First-principles data

| Formula | Case | Functional | Remark | C-Si separation at the saddle point for the dissociating bond [Å] | ν_imag of the transition state (magnitude, slab frozen) [cm⁻¹] | Bader charge on the adsorbate in the transition state (net) [e] | Zero-point vibrational energy correction to the forward reaction barrier [eV] |
|---|---|---|---|---|---|---|---|
| SiH3CH3* → CH3* + SiH3* on CoSi2(111) with Si termination and a CH2CHCH2 precoverage of 6.3 per nm² | 1.12 nm² of surface per periodic cell | rev-vdW-DF2 | the barrier may be too high, as the path starts above the reactants' lowest state; a structure isn't fully relaxed; the surface itself rearranges; the layer rearranges into a higher form than its reference, and a lower one may exist; the search may have missed a lower arrangement of the layer; the barrier may be too low, as DFT didn't follow the whole path | 2.71 | 249 | -0.32 | -0.05 |